CaZrPd₄P₄ in C2/m; revTPSS; density of states within about 0.2 eV of the Fermi level 0.339 states/eV per atom
BiAlPAs in Pmm2; DFT-PBEsol (remark: doubtful); density of states within about 0.2 eV of the Fermi level 0.185 states/eV per atom
ZrTaSnSe₆ in P3m1, -0.5% uniaxial strain parallel to [112̄0]; rev-vdW-DF2; density of states within about 0.2 eV of the Fermi level 0.308 states/eV per atom; energy relative to the unstrained cell 0.201 meV/atom; uniaxial stress, positive in tension -0.513 GPa
Hf₂WTi₂C₅ in R3m, uniaxial [11̄00] strain of +2.25%, laterally clamped; DFT-PBE; density of states within about 0.2 eV of the Fermi level 0.241 states/eV per atom; energy relative to the unstrained cell 8.833 meV/atom; uniaxial stress, positive in tension 11.10 GPa
AgAu₄Pd in P6̄m2; DFT-r2SCAN (remark: doubtful); density of states within about 0.2 eV of the Fermi level 0.309 states/eV per atom
Zn₄Bi₂S in P4/mmm; PW91; density of states within about 0.2 eV of the Fermi level 0.392 states/eV per atom
ZrCd₂ in I4/mmm; SCAN; density of states within about 0.2 eV of the Fermi level 0.536 states/eV per atom; mean Fermi velocity 6.295 10⁵ m/s
IrNi₃Ge₂Si₂ in Pm, +2% biaxial strain parallel to (001); r²SCAN+rVV10; density of states within about 0.2 eV of the Fermi level 0.290 states/eV per atom
ZrVN2 in P4/mmm, +2.25% uniaxial strain along [110]; revTPSS; density of states within about 0.2 eV of the Fermi level 0.635 states/eV per atom; mean Fermi velocity 3.960 10⁵ m/s; spin polarisation near the Fermi level 47.24 %; largest spin moment on one atom 1.340 μB
Mo₃B in Cmcm; DFT-r2SCAN; density of states within about 0.2 eV of the Fermi level 0.607 states/eV per atom
TaC in P-62m; DFT-PBEsol; density of states within about 0.2 eV of the Fermi level 0.597 states/eV per atom
Ge₂S₂TeSe, 2D sheet; DFT (LDA); density of states within about 0.2 eV of the Fermi level 0.315 states/eV per atom
BiTaAs₂Cl₂ in P6̄m2; DFT (LDA); density of states within about 0.2 eV of the Fermi level 0.520 states/eV per atom
ZrTi2NbN4 in Cmmm; TPSS; density of states within about 0.2 eV of the Fermi level 0.411 states/eV per atom
YSc2Al2P5 in R3m; DFT-PBE; density of states within about 0.2 eV of the Fermi level 0.152 states/eV per atom
LiCuH₂ in P4/mmm; LAK; density of states within about 0.2 eV of the Fermi level 0.122 states/eV per atom